Simulation summary

With r²SCAN+U, we obtain for F<sub>6</sub>Mn<sub>2</sub>Zn (P4<sub>2</sub>/mnm, no. 136) an energy of formation of -2.83 eV/atom.
With HSE06 + spin-orbit coupling, we obtain for electrons in Ba<sub>2</sub>S<sub>2</sub>Se<sub>2</sub>Zr (I4/mmm, no. 139) a Seebeck coefficient at 300 K (doping 1e+18 per cm³) of -447 μV/K, a Seebeck coefficient at 300 K (doping 1e+19 per cm³) of -249 μV/K and a Seebeck coefficient at 300 K (doping 1e+20 per cm³) of -68 μV/K.
Calculations on electrons in AuGePr (P6<sub>3</sub>mc, no. 186) with hybrid DFT (HSE06) yield a Seebeck coefficient at 600 K (doping 1e+18 per cm³) of -13 μV/K, a Seebeck coefficient at 600 K (doping 1e+19 per cm³) of -14 μV/K, a Seebeck coefficient at 600 K (doping 1e+20 per cm³) of -16 μV/K and a Seebeck coefficient at 600 K (doping 1e+21 per cm³) of -31 μV/K.
With r²SCAN + spin-orbit coupling, we obtain for holes in BiO<sub>9</sub>P<sub>3</sub> (C222<sub>1</sub>, no. 20) (remark: The holes are so heavy that they may hop rather than move in bands, which the calculation assumes) a Seebeck coefficient at 900 K (doping 1e+18 per cm³) of 842 μV/K, a Seebeck coefficient at 900 K (doping 1e+19 per cm³) of 644 μV/K, a Seebeck coefficient at 900 K (doping 1e+20 per cm³) of 445 μV/K and a Seebeck coefficient at 900 K (doping 1e+21 per cm³) of 243 μV/K.